DFT results

BeZnPb2As4 [I-4] by r2SCAN -> formation enthalpy -0.12 eV/atom
InSeF [P63mc] by LDA -> formation enthalpy -1.40 eV/atom
Hf2ZrTe3S2Se [Cm] by r²SCAN+D3(BJ) -> formation enthalpy -1.38 eV/atom
Ti2V3Cr [R-3m] by r2SCAN -> formation enthalpy 0.07 eV/atom
CdHgSe2 [P3m1] by PBEsol -> formation enthalpy -0.38 eV/atom
In₂O₅Zn₂ [R3m] by r2SCAN -> formation enthalpy -1.66 eV/atom
PbS₂Sn [Amm2] by rVV10 -> formation enthalpy -0.63 eV/atom
CHf₃P₂ [Immm] by MACE-MPA-0 (machine-learned potential) -> formation enthalpy -1.10 eV/atom
TaTiW2 [Fm-3m] by rSCAN -> formation enthalpy 0.00 eV/atom
Li2AcAlTe2SeS [Cm] by r2SCAN -> formation enthalpy -1.46 eV/atom
AlSiZn₃ [P6₃mc] by r2SCAN -> formation enthalpy 0.19 eV/atom
titanium(IV) nitride [C2/m] by r2SCAN -> formation enthalpy -1.69 eV/atom
Mn₂MoPt [P4/mmm] by PBEsol -> formation enthalpy -0.13 eV/atom
GaPtSr [P6₃/mmc] by MS2 -> formation enthalpy -0.74 eV/atom
AgBrCl [P2₁/m] by HSE06+D3(BJ) -> formation enthalpy -0.34 eV/atom
Ga₂Se₂SrTe₂ [Cccm] by PBEsol -> formation enthalpy -0.87 eV/atom
H₆LiNa₂Rh [Fm3̄m] by RPA@r²SCAN -> formation enthalpy -0.38 eV/atom
Fe₂Ga₃Mn₃Ni₃Ru [Imm2] by r²SCAN+rVV10 -> formation enthalpy -0.24 eV/atom
WAu5 [Cmmm] by MACE-MPA-0 (machine-learned potential) -> formation enthalpy 0.36 eV/atom
CaF₁₀HgIn₂ [P1̄] by PBEsol -> formation enthalpy -2.52 eV/atom
lithium arsenide [P6₃/mmc] by PBEsol -> formation enthalpy -0.71 eV/atom; vs observed: formation enthalpy -340 kJ/mol, or -0.881 eV/atom
MoPd₂ [Immm] by SCAN+rVV10 (remark: doubtful: it includes the strain energy of another functional's geometry) -> formation enthalpy -0.11 eV/atom
ordered SnPTe₀.₅Se₀.₅ [Imm2] by LDA (remark: doubtful: it includes the strain energy of another functional's geometry) -> formation enthalpy 0.11 eV/atom
CdLi₂S₂SeSiTe [P1] by r2SCAN -> formation enthalpy -0.96 eV/atom
LaO₄Sc₃Se₄ [C2] by PBEsol -> formation enthalpy -2.43 eV/atom
Hf₃O₈W [Immm] by MS-B86bl (remark: doubtful: it includes the strain energy of another functional's geometry) -> formation enthalpy -2.82 eV/atom
AgAl₆Cu [Cmmm] by PET-OMAD-S (machine-learned potential) -> formation enthalpy -0.05 eV/atom
GaIn₂N₃ [I4̄m2] by r2SCAN -> formation enthalpy -0.23 eV/atom
Al₄FeMn₃ [P4/mmm] by r2SCAN -> formation enthalpy -0.26 eV/atom
Al₃AsN₂ [P3m1] by PET-OMAD-S (machine-learned potential) -> formation enthalpy -0.77 eV/atom
F₆NaRhSr [P312] by PET-MAD-S 1.6 (machine-learned potential) -> formation enthalpy -2.93 eV/atom
ordered In₀.₇₅Al₀.₂₅P [P4̄m2] by r2SCAN -> formation enthalpy -0.46 eV/atom